DFT results

trigonal Hf2YN3 (P-3m1), (11-20) slab, film 9.7 angstroms in thickness by r2SCAN => theoretical band gap 0.00 eV
tetragonal Al3CuAg (I4mm) by r2SCAN (remark: doubtful) => density of states within about 0.4 eV of the Fermi level 0.323 states/eV per atom
monoclinic ordered Sc0.2In0.8N (Cm), point defect Si_In (site 4 of 4), sublattice concentration 1/12 by SCAN+rVV10 (remark: doubtful: it includes the strain energy of another functional's geometry) => substitution energy -2.15 eV
Ta2NbAsP2 (Amm2), (010) surface, 19.9 Å film by r2SCAN => density of states within about 0.2 eV of the Fermi level 0.255 states/eV per atom
monoclinic Ga2Mn2Sc2C (C2/m), (010) slab, film 8.2 angstroms in thickness by HSE06 => density of states within about 0.2 eV of the Fermi level 0.345 states/eV per atom, spin polarisation near the Fermi level 13.34 %, largest spin moment on one atom 3.527 μB
orthorhombic Co5La2B4 (Fmmm), point defect Zn_Co (site 2 of 3), sublattice concentration 1/15 by r2SCAN => density of states within about 0.4 eV of the Fermi level 0.456 states/eV per atom
monoclinic VNb2C2 (C2/m), (001) slab, film 11.0 angstroms in thickness by r2SCAN => work function 3.21 eV
HfZrTi2N4 (P4/mmm), Mo substituting for Ti, 1 in 8 by vdW-DF-C09 (remark: doubtful: it includes the strain energy of another functional's geometry) => substitution energy 3.02 eV
Rh, (001)-oriented film, approx. thickness 9 Å, Pt instead of the outermost Rh by PBEsol => work function 5.66 eV
orthorhombic AuTa4 (Fmmm) by EAM (force field) (remark: doubtful: it relaxed to a cell whose proportions differ from the given one's by over 8%) => shear modulus (Hill average) 50.59 GPa, Young's modulus (Hill average) 137.9 GPa, Poisson's ratio (Hill average) 0.363, longitudinal speed of sound in a polycrystal 3.744 km/s, transverse speed of sound in a polycrystal 1.735 km/s, elastic Debye temperature 221.2 K
tetragonal Pd12NbZrSb2 (I4/mmm) by PET-MAD-S 1.6 (machine-learned potential) => bulk modulus 142 GPa
ScInS3 (Cmc21), sheet, 2 layers by HISS => theoretical band gap 3.49 eV
rutile VO2 (P42/mnm) by LDA => net magnetic moment 0.32 μB per atom
tetragonal Pt2Ta (I4/mmm), (001) slab, film 4.2 angstroms in thickness by LDA => surface energy 2.88 J/m²
orthorhombic TlF3 (Pnma), (010) slab, film 10.6 angstroms in thickness by HSEsol => electron affinity 7.73 eV
zinc-blende Si0.5Ge0.5, point defect Na_Si, sublattice concentration 1/27 by PBEsol => theoretical gap between filled and empty levels 0.000 eV